Simulation summary

r²SCAN gives the 119Sn Mössbauer effect in Mg$_3$Pt$_2$Sn (Pmc2$_1$) a δ$_{IS}$ (Sn, rel. to CaSnO$_3$ or SnO$_2$) of 1.89 mm/s, a Sn Mössbauer ΔE$_Q$ of -0.61 mm/s, a V$_{zz}$ at the Sn nucleus of 7.28 ×10²¹ V/m² and a quadrupole asymmetry parameter for tin of 0.17.
r2SCAN+rVV10 predicts that the 119Sn Mössbauer effect in Al$_2$SnCl$_8$ (tin(II) tetrachloroaluminate) (C2/c) has a δ$_{IS}$ (Sn, rel. to CaSnO$_3$ or SnO$_2$) of 4.36 mm/s, a Sn Mössbauer ΔE$_Q$ of -0.18 mm/s, a V$_{zz}$ at the Sn nucleus of 2.16 ×10²¹ V/m² and a quadrupole asymmetry parameter for tin of 0.06.
r²SCAN predicts that the 119Sn Mössbauer effect in TiNb$_5$Sn$_2$ (P-4m2) has a δ$_{IS}$ (Sn, rel. to CaSnO$_3$ or SnO$_2$) of 1.41 mm/s, a Sn Mössbauer ΔE$_Q$ of -0.10 mm/s, a V$_{zz}$ at the Sn nucleus of 1.16 ×10²¹ V/m² and a quadrupole asymmetry parameter for tin of 0.22.
r²SCAN predicts that the 119Sn Mössbauer effect in In$_2$SnSiP$_4$ (Fmm2) has a δ$_{IS}$ (Sn, rel. to CaSnO$_3$ or SnO$_2$) of 2.95 mm/s, a Sn Mössbauer ΔE$_Q$ of 0.49 mm/s, a V$_{zz}$ at the Sn nucleus of -5.94 ×10²¹ V/m² and a quadrupole asymmetry parameter for tin of 0.11.